Compound  Case  Functional  Remark  Core-level O 1s binding energy (from the vacuum level of the adsorbate-free surface, calibrated to one measured line) [eV]  Core-level O 1s binding-energy shift (relative to the substrate's own line) [eV]
amorphous SiO2 with 4.1 OH per nm²  O atom (in C2H4O; bonded to C, and to Si of the surface; accepting an H bond from O) of reacted MeCHO (inserted into a surface Si-O bond), coverage 0.69 per nm²  PBEsol ΔSCF on r2SCAN+rVV10 geometries  its lab check passed, but had no case like this; one small patch, and a learned potential made the glass; the surface is metastable, as it has a lower form; other products may be lower  538.43  0.27